compound, symmetry, system, method, remark, result
Pt2Ni2Cu2Al9, P-3m1, -, r²SCAN+rVV10, -, density of electronic states g(E) within roughly 0.4 eV on either side of the Fermi level 0.196 states/eV per atom
TiCu2Al, P2/m, "neutral Cu vacancy (next to 4 Al, 6 Cu and 2 Ti), 36-atom cell", LDA, -, density of electronic states g(E) within roughly 0.4 eV on either side of the Fermi level 0.796 states/eV per atom
CoPtNi2, "P4/mmm, No. 123", "neutral nickel-on-platinum antisite defect, 32-atom cell", PBEsol, -, density of electronic states g(E) within roughly 0.4 eV on either side of the Fermi level 1.356 states/eV per atom; spin polarization near EF -64.38 %; M_tot per cell 29.31 Bohr magnetons; max. atomic spin moment ms 1.843 Bohr magnetons
Pd2CuSn, "Pmmm, No. 47", -, HSE06, -, density of electronic states g(E) within roughly 0.4 eV on either side of the Fermi level 0.370 states/eV per atom
In4Ga2N3As3, P3m1, -, PBEsol, -, density of electronic states g(E) within roughly 0.4 eV on either side of the Fermi level 0.155 states/eV per atom
TaMo3Si2Ge6, "Pm, No. 6", "neutral molybdenum vacancy (next to 7 Ge and 2 Si), 24-atom cell", r²SCAN+SOC, -, density of electronic states g(E) within roughly 0.4 eV on either side of the Fermi level 0.301 states/eV per atom
B2 MnPd, -, "chromium at the manganese position, 1 in 16", PBEsol, -, density of electronic states g(E) within roughly 0.4 eV on either side of the Fermi level 0.672 states/eV per atom; spin polarization near EF -4.97 %; M_tot per cell 0.165 Bohr magnetons; max. atomic spin moment ms 3.866 Bohr magnetons
CaNi4O8, "R-3m, No. 166", "tellurium at the nickel position (site 1 of 2), 1 in 8", HSE06, "doubtful: the run may have ended in a false, metastable or unconverged electronic or spin state", density of electronic states g(E) within roughly 0.4 eV on either side of the Fermi level 0.078 states/eV per atom; spin polarization near EF 65.83 %